crystal; case; theory; remark; Ni 2p3/2 core-level shift with respect to the substrate line [eV]; initial-state component of the Ni 2p3/2 binding energy shift with respect to the substrate line [eV]; final-state component of the Ni 2p3/2 CLS (referenced to the substrate line) [eV]
pristine NiSi(010) in the Pnma setting with b as the smallest lattice parameter; "surface Ni atom (bonded to 4 Si, and to 2 C of the adsorbate; 0.2 Å above the adsorbate-free surface's top heavy atom) beside intact adsorbed acetylacetone (enol), coverage 0.89 per nm²"; r2SCAN ΔSCF on r2SCAN+rVV10 geometries; "its lab check passed, but had no case like this; the thin slab distorts; the surface is metastable, as it has a lower form"; -0.71; -0.74; 0.03